HgCdZnSe3 [Imm2]; r²SCAN; Θ_D (elastic) 187.9 K
W2GaC [No. 160], cell parameters taken from Nb2GaC; PBEsol; Θ_D (elastic) 330.0 K
Ta2V [No. 139]; PBEsol; Θ_D (elastic) 264.5 K
MgZn3SeTe3 [No. 156]; PBEsol; Θ_D (elastic) 213.0 K